Computed values

We ran HSE06 hybrid DFT on rhombohedral La$_{3}$AlS$_{6}$ (space group #146) and found that its cell volume per atom is 25 Å3/atom.

When triclinic ZrTiSSe$_{3}$ (space group #1) is calculated with HSE06+D3(BJ), the cell volume per atom is 22 Å3/atom.

We ran SevenNet-0 (machine-learned potential) on AgCu2Al (space group P4mm) (remark: doubtful: it relaxed to a cell whose proportions differ from the given one's by over 8%) and found that its cell volume per atom is 14 Å3/atom.

We ran PET-OMat-S (machine-learned potential) on monoclinic Ca$_{3}$Cu$_{4}$Si$_{2}$ (space group #12) and found that its cell volume per atom is 20 Å3/atom.

When monoclinic MgPb$_{5}$Cu$_{4}$In$_{4}$ (space group #12) is calculated with DFT (PBEsol), the cell volume per atom is 22 Å3/atom.

When tetragonal Mn$_{5}$Fe$_{3}$Co$_{4}$Sn$_{2}$Si$_{2}$ (space group #121) is calculated with PET-OMat-S (machine-learned potential), the cell volume per atom is 12 Å3/atom.

When tetragonal Zr$_{4}$NbPd$_{3}$ (space group #123) is calculated with r2SCAN meta-GGA, the cell volume per atom is 19 Å3/atom.

When orthorhombic Ag$_{2}$AuSn (space group #63) is calculated with DFT (PBEsol), the cell volume per atom is 19 Å3/atom.